Q: What does r²SCAN give for cubic Mo (Im3̄m) (sheared along [11̄1] on (110), cell otherwise free to relax)?
A: The volume change (at 1.4% shear strain) is 0.0 %, the volume change (at 3.5% shear strain) is 0.1 %, the volume change (at 7% shear strain) is 0.2 %, the volume change (at 10.5% shear strain) is 0.5 %, the volume change (at 14% shear strain) is 0.8 % and the volume change (at 17.5% shear strain) is 1.2 %.

Q: What does r²SCAN + T-matrix and Boltzmann transport give for lithium incorporated on the carbon sublattice in 4H-SiC (4H polytype, Li displaced from the quasi-cubic C site into a vacancy-interstitial-like configuration, q = -1, defect density 1e20 cm^-3, without phonon-carrier scattering) (remark: this method missed its lab check on dopants that give free carriers; the defect's scattering is probably a little low)?
A: The mean phonon-defect scattering rate from the force-constant change alone (2 THz) is 0.39 ns⁻¹, the mean phonon-defect scattering rate from the force-constant change alone (3 THz) is 2.2 ns⁻¹, the mean phonon-defect scattering rate from the force-constant change alone (4 THz) is 7.8 ns⁻¹, the mean phonon-defect scattering rate from the force-constant change alone (6 THz) is 85 ns⁻¹, the mean phonon-defect scattering rate from the force-constant change alone (8 THz) is 220 ns⁻¹ and the mean phonon-defect scattering rate from the force-constant change alone (12 THz) is 200 ns⁻¹.

Q: What does binary-encounter-Bethe (BEB) theory on Hartree-Fock orbitals with an ωB97M-V threshold give for gaseous Si(NMe2)(OMe) (name: (dimethylamido)(methoxo)silicon) (remark: not checked against measurements)?
A: The electron-impact ionization rate coefficient (Maxwellian electrons, kT = 2 eV) is 5.2e-16 m³/s, the electron-impact ionization rate coefficient (Maxwellian electrons, kT = 3 eV) is 3.6e-15 m³/s, the electron-impact ionization rate coefficient (Maxwellian electrons, kT = 5 eV) is 2.1e-14 m³/s and the electron-impact ionization rate coefficient (Maxwellian electrons, kT = 10 eV) is 1e-13 m³/s.

Q: What does r²SCAN + transition-state theory with a kT/h prefactor give for a threefold-coordinated Ge atom with one dangling bond and three Ge neighbours, near the interface between GeO₂ and Ge(001) (0.9 Å into the Ge from interface 1, total charge 0, reaction: Ge-H + H2O → Ge-OH + H2) (remark: one path at one site in one model; not checked against measurements)?
A: The log10 of the zero-point-corrected forward rate per second (at 125 °C) is -7.4 and the log10 of the zero-point-corrected forward rate per second (at 400 °C) is 1.2.

Task: estimate the CCSD(T)//ωB97X-D3(BJ) result for the gas-phase ion-pair formation e⁻ + GeH(vinyl) → GeH⁺ + C2H3⁻ + e⁻ (remark: not checked against measurements).
Answer: thermochemical threshold energy at 0 K 10.26 eV

Q: What does B2GP-PLYP-D3(BJ)//ωB97X-D3(BJ) give for the gas-phase dissociative ionization e⁻ + SiClBr2 → SiClBr + Br⁺ + 2 e⁻ (remark: not checked against measurements)?
A: The thermochemical threshold energy at 0 K is 13.86 eV.

Q: What does HSE06 ΔSCF give for a Hf atom (bonded to 6 O at 1.98 to 2.51 Å; 2.5 Å from the defect's centre; 2.5 Å into the amorphous HfO2 from the interface) at interstitial H (charge +1; 0.2 Å into the amorphous HfO2 from the interface) in a stack of a-HfO₂ on a-In₃GaZn₂O₈ (remark: atoms' shifts narrowly missed their lab check; one small model of the interface; the frozen core made Hf's shifts 21% too large in test molecules)?
A: The core-level Hf 4f binding-energy shift (relative to the mean line inside the amorphous HfO2 without the defect) is 0.68 eV.

Q: What does rev-vdW-DF2 give for the band of the antisymmetric N-H stretch of NH2 bonded to Si (one mode per cell) at the reacting site after the step Mo(CO)6 → Mo(CO)5* + CO on β-Si3N4(0001) with 6.0 NH2 and 6.0 NH per nm² (1.5 nm² cell) (remark: such values missed their lab check in r2SCAN+rVV10; the product may have lower forms)?
A: The harmonic wavenumber is 3467 cm-1.

Task: estimate the B3LYP-D4/C-PCM with no outer waters result for [Co(CHO₂)(H₂O)₅]+ in aqueous media (octahedral, quartet, ligand bound by 1 carboxyl O; ligand, in any protonation state: formate).
Answer: O-H bond length of the most positive H 0.971 Å, zero-point energy 383.1 kJ/mol and coordination number of Co 6

Task: estimate the PW6B95-D3(BJ)//ωB97X-D3(BJ) result for the gas-phase oxidative addition RhCl(PF3) + SiH2Cl2 → Rh(SiH2Cl)Cl2(PF3) (remark: the same calculation in ωB97M-V missed its lab check on transition metals' reaction enthalpies).
Answer: reaction enthalpy at 298 K -101.0 kJ/mol

Task: estimate the RPBE//r²SCAN+rVV10 result for the etch step COF2(g) → COF (on 1 Ga and 1 N) + F (on 1 Ga) (COF2 breaking its C-F bond) on bare GaN(10-10) (0.99 nm² cell) (remark: not checked against measurements; a barrierless path may exist; the path starts from an adduct; the saddle covers only a later part of the step).
Answer: activation barrier (from the adsorbed state) 0.41 eV and transition-state energy (relative to the separated reactants) -0.70 eV

Q: What does r²SCAN+rVV10 give for perovskite-type SrTiO₃ in which calcium replaces 4 of the strontium atoms in 8 formula units (one quasi-random cell, (110) film at 0% biaxial strain, space group Pm) (remark: not checked against measurements; for one orientation of the dopants)?
A: The mean bond length of Sr is 2.679 Å, the shortest bond of Sr is 2.458 Å, the effective coordination number of Sr is 10.3, the largest displacement of Sr from its ideal site is 0.17 Å, the mean bond length of Ca is 2.513 Å and the shortest bond of Ca is 2.379 Å.

Q: What does optB88-vdW//PBE0-D3(BJ) give for the gas-phase reaction CH2F2 → CH2F + F (remark: not checked against measurements)?
A: The reaction enthalpy at 298 K is 504.2 kJ/mol.

Q: What does PBE0-D3(BJ) give for gaseous MoMeF5?
A: The dipole moment is 2.30 D, the HOMO energy is -9.65 eV, the calculated HOMO-LUMO gap is 4.90 eV, the zero-point energy is 129.3 kJ/mol, the standard entropy at 298 K is 380 J/(mol K) and the harmonic wavenumber of the strongest infrared band is 730 cm-1.

Task: estimate the HSE result for Al₂Ti₅C₃ MAX phase (DFT-r2SCAN optimised crystal structure).
Answer: mean Fermi velocity 5.66 ×10⁵ m/s

Task: estimate the r²SCAN+rVV10 on rescaled r²SCAN geometries result for the He–vacancy complex in cubic Ir (Fm3̄m) (He coordination: 12 Ir, includes vacancy creation, reference state: gaseous He) (remark: not checked against measurements).
Answer: solution energy (without zero-point energy) 3.32 eV and solution energy (with zero-point energy from r2SCAN) 3.42 eV

Q: What does r²SCAN give for a Ga atom (bonded to 5 O; 3.73 Å from the defect) at an O vacancy holding one H (charge -1; as H on metal; the missing O was bonded to 2 Ga and 2 Zn; nearest metals Ga at 1.3 Å, Zn at 1.8 Å, Zn at 2.0 Å, Zn at 3.1 Å and Ga at 3.6 Å) in a-InGaZnO (In:Ga:Zn = 1:3:6) (remark: not checked against measurements; a learned potential made the glass; metals trap two of the electrons, and in HSE06 such forms are almost never as stable as charge +1; includes a lasting rearrangement of the glass; without the cell's charged background, about 0.2 eV higher per unit of positive charge; with the core hole its sign may differ)?
A: The initial-state Ga 1s binding-energy shift (relative to its element's mean in the defect-free film) is 0.25 eV and the initial-state Ga 1s binding-energy shift (relative to the same atom without the defect) is -0.01 eV.

Task: estimate the HSE06 ΔSCF on r²SCAN+rVV10 geometries result for a Hf atom (in H2HfO2; bonded to 2 O, and to 3 O of the surface) of the adsorbed product of the step O-H* + O-Hf(OH)3* → (O)2Hf(OH)2* + H2O (earlier: HfCl4 binds at O-H and loses Cl as HCl, then H2O replaces the grafted group's Cl with OH, releasing HCl (three times)) on non-crystalline SiO₂ carrying 4.1 OH per nm² of surface (adsorbate coverage of 0.69 per nm²) (remark: its lab check passed, but had no case like this; one small patch, and a learned potential made the glass; the surface is metastable, as it has a lower form; its calibration, in a metal, may not carry over; the product may have lower forms; less sure for a transition metal in a compound).
Answer: core-level Hf 4f7/2 binding energy (from the vacuum level of the adsorbate-free surface, calibrated to one measured line) 23.11 eV

Q: What does RPBE//rev-vdW-DF2 give for SiN(CH₃)₂ on the Si-terminated (110) surface of Mo₃Si (remark: the same calculation in rev-vdW-DF2 missed its lab check)?
A: The formation energy (against CH4(g), NH3(g), SiH4(g) and H2(g)) is 1.87 eV.

Q: What does r²SCAN+rVV10 give for the reaction RuCp2 → Ru(C5H5)* + C5H5* (RuCp2 = bis(cyclopentadienyl)ruthenium) on non-crystalline Al₂O₃ with 7.2 surface OH groups per square nanometer (supercell area of 1.11 nm²) (remark: this method missed its lab check on barriers; a higher saddle may lie on the way; one patch of a glass that a learned potential made; the saddle covers only part of the step; the saddle may be that of another motion; the slab has a lower form)?
A: The activation barrier (from the adsorbed state) is 3.41 eV and the transition-state energy (relative to the separated reactants) is 2.51 eV.

Q: What does r²SCAN on HSE06 geometries give for the germanium–silicon complex (Ge_Si–Siᵢ) in Si (charge -1, spin 1/2, about Cs symmetry, nucleus: Si with 4 Si at 2.35 to 2.47 Å and 1 Ge at 2.53 Å, 2.53 Å from the atom with the most spin, mean of 2 alike) (remark: probably depends on the cell's size; sensitive to the k-mesh)?
A: The net spin on the atom (in its Voronoi cell) is 0.015 electrons.

Q: What does r²SCAN+rVV10 give for the etch step HF(g) → F (on 1 Ti) + H (on 1 N) (HF splitting its H-F bond, starting over Ti and N) on bare TiN(100) surface (cell area 1.16 nm²)?
A: The zero-point correction to the reaction energy (from the separated reactants to the product) is 0.07 eV.

Task: estimate the r²SCAN+rVV10 result for F-covered W(110) at a coverage of 1.2 F atoms/nm², starting from the clean surface (cell area 0.85 nm²).
Answer: mean Bader charge before the modification (surface W bonded to 1 F of the added atoms) -0.07 e, mean Bader charge after the modification (surface W bonded to 1 F of the added atoms) 0.23 e, mean length of the intact back bonds to W before the modification (surface W bonded to 1 F of the added atoms) 2.718 Å and mean length of the intact back bonds to W after the modification (surface W bonded to 1 F of the added atoms) 2.740 Å

Q: What does r²SCAN+rVV10 give for Si in place of Hf at the 180° domain wall on (100) in polar orthorhombic (Pca21) HfO2 (with the tetragonal pattern kept and the polar layers in register, charge 0, defect at (0.5, 0, 0.5) of the non-polar parent's cell, one defect per 51 Å² of wall) (remark: not checked against measurements)?
A: The size of its energy difference between the two domains is 0.000 eV.

Q: What does LDA on r²SCAN+rVV10 geometries give for a freestanding (001)-oriented ZrO₂ thin film 6 cation layers thick, cut from the ferroelectric orthorhombic Pca2_1 phase (polar c axis, 2 O replaced by NH per 27 Å² cell on each surface, faces labeled by the as-cut polarization) (remark: not checked against measurements; the film left that phase as it relaxed, and what it became depends on the search)?
A: The excess energy per surface area (mean of both faces, relative to the crystal and free NH3 and H2O at 0 K) is 3.040 J/m² and the energy relative to the bulk monoclinic (P21/c) phase and free NH3 and H2O at 0 K is 884.2 meV per cation.

Task: estimate the HSE06 (relaxed in HSE06) result for F_O in low-density a-InGaZnO₄ (4.75 g/cm³) (O site, original bond lengths 1.83 Å (Ga), 2.10 Å (In), 2.21 Å (In), Fermi energy at the CBM, relative to ½F₂ and ½O₂) (remark: a learned potential made the glass; not checked against measurements; one site in one model).
Answer: formation energy (charge +1) -0.45 eV

Task: estimate the ωB97X-D3(BJ) result for the prereaction complex for gas-phase formation of NiH(NH₂)Cl₂ from NiCl₂ and NH₃ by oxidative addition (OA) (2S+1 = 3).
Answer: N-H distance (bond that the reaction breaks) 1.02 Å, N-H Mayer bond order (bond that the reaction breaks) 0.98, Ni-N distance (bond that the reaction forms) 2.04 Å, Ni-N Mayer bond order (bond that the reaction forms) 0.47, Ni-H distance (bond that the reaction forms) 2.58 Å and Ni-H Mayer bond order (bond that the reaction forms) 0.00

Task: estimate the HSE06 on r²SCAN geometries result for Mn on Zn's site at the I1 stacking fault on (0001) in ZnO (P63mc) (charge 0) (remark: not checked against measurements).
Answer: segregation energy (on the site nearest the fault plane, negative if bound) -0.015 eV

Task: estimate the rev-vdW-DF2 result for the cubic CoSi₂ (331) surface (Fm3̄m) (outer planes as cut: Si/Si/Co/Si at depths of 0.0/0.6/0.9/1.2 Å) (remark: not checked against measurements).
Answer: surface energy (at mid-range chemical potentials) 2.03 J/m2, surface energy (Si-poor limit) 2.07 J/m2 and surface energy (Si-rich limit) 1.98 J/m2

Task: estimate the CCSD(T)//ωB97X-D3(BJ) result for gaseous Ti(NH2)(NMe2) (name: amido(dimethylamido)titanium) (remark: not checked against measurements; a structure keeps a stray imaginary mode; spin-contaminated).
Answer: adiabatic electron affinity 0.46 eV

Q: What does HSE06 on r²SCAN geometries give for an O atom (bonded to 2 In and 2 Zn; 3.57 Å from the defect) at an O vacancy holding one H (charge +1; as H on metal; the missing O was bonded to 2 In and 2 Zn; nearest metals Zn at 1.8 Å, In at 2.1 Å, In at 2.3 Å, Zn at 2.5 Å and In at 3.1 Å) in a-InGaZnO (In:Ga:Zn = 1:1:2) (remark: such values missed their lab check; a learned potential made the glass)?
A: The quadrupole coupling C_Q of ¹⁷O is -1.73 MHz.

Task: estimate the harmonic transition-state theory on rev-vdW-DF2 result for the reaction HfNCl2* → HfNCl* + Cl* on Hf/N-terminated HfN(100) (remark: this method missed its lab check on barriers; the program warned about an electronic state).
Answer: log10 of the forward rate constant in s⁻¹ (200 °C) 2.1, log10 of the forward rate constant in s⁻¹ (300 °C) 4.0, log10 of the forward rate constant in s⁻¹ (400 °C) 5.4 and log10 of the backward rate constant in s⁻¹ (300 °C, per site at unit coverages) 7.4